tetragonal VIr6Rh (#123), tantalum replacing vanadium, site fraction 1/4 by HSE => density of electronic states g(E) within roughly 0.4 eV on either side of the Fermi level 0.674 states/eV per atom
In5As3PSb (P1) by r²SCAN => heat of formation -0.35 eV/atom
tetragonal ZrTiPd2Cu2Al2 (#115) by r²SCAN => density of electronic states g(E) within roughly 0.4 eV on either side of the Fermi level 0.429 states/eV per atom
rhombohedral MgPbS2 (#166), (11-20) surface, thickness t = 9.7 Å by DFT-LDA (remark: doubtful: it includes the strain energy of another functional's geometry) => specific surface energy 0.82 J m-2
rhombohedral GdZnPO (#166), (11-20) surface, thickness t = 9.7 Å by EV93 => maximum site-projected spin moment 6.745 Bohr magnetons
rhombohedral RbAgF2 (#166), neutral rubidium monovacancy, 28-site supercell by GGA-PBEsol => theoretical width of the largest electronic gap close to E_F 2.337 eV, theoretical ε(lowest unoccupied) − ε(highest occupied) 0.000 eV
hexagonal HfAuAl (#194), neutral aluminum monovacancy, 36-atom supercell, elemental reference states by GGA-PBEsol (remark: doubtful: the cell's symmetry or starting geometry may have kept it from a lower structure) => defect formation enthalpy ΔH_f 1.71 eV
trigonal TlPtAsO6 (#149), (11-20) surface, thickness t = 10.2 Å by GGA-PBEsol (remark: doubtful: the gap is so narrow that the bands may be crossed or inverted) => theoretical E_g (direct) 0.117 eV
ilmenite-type CoMnO3, neutral native manganese interstitial, 40-site supercell by r²SCAN+rVV10 => theoretical ε(lowest unoccupied) − ε(highest occupied) 0.000 eV
La6NSe3S2 (C2/m), (010) surface, 6.1 Å film by PET-OMAD-S (machine-learned potential) => specific surface energy 0.77 J m-2
tetragonal Pd4Bi3 (#139), (101) surface, thickness t = 3.5 Å by r²SCAN (remark: doubtful) => vacuum work function 4.51 eV
BaPtAuBi2 (P21/m), (010) surface, 9.8 Å film by HSE => theoretical electronic band gap 0.00 eV
cubic CsNa2Bi (#225), (110) surface, thickness t = 5.7 Å by r²SCAN => E_vac − E_CBM 1.68 eV
wolframite-type GaNbO4 by GGA-PBEsol => heat of formation -2.39 eV/atom
chalcopyrite CuGaTe2 (#122), iron replacing copper, site fraction 1/8 by r²SCAN+rVV10 => total magnetic moment per cell 3 Bohr magnetons, maximum site-projected spin moment 2.848 Bohr magnetons
monoclinic Y8P3S4 (#12), neutral yttrium monovacancy (next to 2 P and 3 S), 30-site supercell by LAK => density of electronic states g(E) within roughly 0.4 eV on either side of the Fermi level 0.329 states/eV per atom